monoclinic SrHfSi₂O₇ (P2₁/c, #14) / DFT (r2SCAN) / elastic constant (C11): 214 GPa / elastic constant (C12): 67.6 GPa / elastic constant (C13): 73.4 GPa / elastic constant (C22): 145 GPa / elastic constant (C23): 90.0 GPa / elastic constant (C33): 190 GPa
monoclinic MnGa₂F₆ (manganese gallium fluoride) (C2/c, #15) / r²SCAN+U (remark: elastically unstable) / elastic constant (C11): 60.8 GPa / elastic constant (C12): 21.6 GPa / elastic constant (C13): 13.3 GPa / elastic constant (C22): 29.1 GPa / elastic constant (C23): 6.6 GPa / elastic constant (C33): 94.2 GPa
orthorhombic Ti₄Ru₃Rh intermetallic (Pmmm, #47) / DFT (r2SCAN) / elastic constant (C44): 142 GPa / elastic constant (C55): 88.4 GPa / elastic constant (C66): 87.2 GPa
monoclinic YMO (YMnO₃) (P2₁/m, #11) / r²SCAN+U / elastic constant (C11): 209 GPa / elastic constant (C12): 100 GPa / elastic constant (C13): 94.5 GPa / elastic constant (C22): 331 GPa / elastic constant (C23): 82.0 GPa / elastic constant (C33): 184 GPa